| Compound | Case | Functional | Remark | net growth per cycle (GPC) of Mo at 100 °C [atoms/nm²] | net growth per cycle (GPC) of Si at 100 °C [atoms/nm²] | net growth per cycle (GPC) of Mo at 200 °C [atoms/nm²] | net growth per cycle (GPC) of Si at 200 °C [atoms/nm²] | net growth per cycle (GPC) of Mo at 300 °C [atoms/nm²] | net growth per cycle (GPC) of Si at 300 °C [atoms/nm²] |
|---|---|---|---|---|---|---|---|---|---|
| thermal ALD of MoSi2 on Si-terminated hexagonal MoSi2(10-11) by sequential exposure to MoO2Cl2, Si2Cl6 and H2 | doses: 10 Pa for 2 s then 100 Pa for 10 s then 100 Pa for 10 s, with 5 s purges | a mean-field microkinetic model on r2SCAN+rVV10//rev-vdW-DF2 (worse than guessing on published processes) | this model missed its lab check; some by-products' volatility is assumed; saturation is unsure, as dense layers rebuild the surface; no growth of MoSi2, with solid SiO2 favoured; that may be false, as this functional puts deposition too far uphill | 0.00 | 0.00 | 0.00 | 0.00 | 0.00 | 0.00 |